1. Sc2IrPd (space group Fm-3m): PBEsol lowest principal resistivity ρ_min at 300 K (phonon scattering only) 6.48 micro-ohm cm, resistivity anisotropy ρ_max/ρ_min 1.00, electron-phonon resistivity at 77 K in the Ziman approximation 1.09 micro-ohm cm, temperature coefficient of the phonon-limited resistivity at 300 K 0.36 % per K, Drude transport lifetime τtr at T = 300 K 22.9 fs, Drude plasma frequency ωp from PBEsol 5.74 eV
2. HfSiS (space group No. 129): PBEsol lowest principal resistivity ρ_min at 300 K (phonon scattering only) 11.45 micro-ohm cm, resistivity anisotropy ρ_max/ρ_min 5.59, electron-phonon resistivity at 77 K in the Ziman approximation 1.49 micro-ohm cm, temperature coefficient of the phonon-limited resistivity at 300 K 0.41 % per K, Drude transport lifetime τtr at T = 300 K 31.1 fs, Drude plasma frequency ωp from PBEsol 3.16 eV